## InS in P63/mmc, holes
HSE06 + SOC results
thermoelectric power (TEP) at 900 K with doping of 1e+21 per cubic centimetre: 74 uV/K

## MnPd(001)/PrSF(001) Schottky contact
r2SCAN+rVV10 with HSE06 band edges results
remark: this method failed a lab check: a barrier's change between two metals on one substrate; 4f levels left out
n-type barrier height: 0.02 eV
p-type barrier height: 2.06 eV

## double perovskite Sr₂YSbO₆, manganese substituting for antimony (MnSb), at the chemical potential limit most favorable to the defect
r2SCAN with HSE06 band edges results
formation energy (E_F = E_g/2): 0.08 eV

## MnPdF₆ in No. 148
HSE results
size of the largest magnetic moment inside any manganese atomic sphere: 2.56 Bohr magnetons
size of the largest magnetic moment inside any palladium atomic sphere: 1.46 Bohr magnetons

## monoclinic perovskite lanthanum vanadite
r2SCAN+U shifted to the HSE06 gap results
n_∞: 2.26
high-frequency relative permittivity: 5.13
RI at 589 nm: 2.39
optical anisotropy Δn in the long-wavelength limit: 0.214
birefringence at 589 nm: 0.392
Abbe no.: 8.3

## V₅CrFe₂ in No. 139
r2SCAN + SOC results
m_orb(Cr) for M ∥ c: -0.006 Bohr magnetons
m_orb(Fe) for M ∥ c: 0.039 Bohr magnetons
Cr orbital magnetic moment (spin quantization axis along a): -0.006 Bohr magnetons
Fe orbital magnetic moment (spin quantization axis along a): 0.038 Bohr magnetons

## C4H4CdN10 in Pbcn, at 300 K
r2SCAN+rVV10 results
heat-capacity-weighted anharmonic phonon linewidth as a percentage of frequency: 2.5

## Al₂Si₂O₇ in No. 15, titanium substituting for aluminum (TiAl), at the chemical potential limit most favorable to the defect
r2SCAN with HSE06 band edges results
ΔE_f(q = 0) with the Fermi energy at the VBM: 0.57 eV